First-principles data

* P21/c phase of HfO2, epitaxially strained to the (001) plane of the polar phase at +1% biaxial strain, in its own lowest-energy orientation: r²SCAN+rVV10 mean Bader charge on Hf atoms 2.72 e, mean Bader charge on O atoms -1.36 e
* polar orthorhombic Hf0.5Zr0.5O2 (space group Pca2₁), on a (111) polar-phase template at -1% epitaxial strain, in its own energetically favored orientation, one Hf16Zr16O64 quasirandom configuration: r²SCAN+rVV10 mean Bader charge on Hf atoms 2.73 e, mean Bader charge on Zr atoms 2.69 e, mean Bader charge on O atoms -1.35 e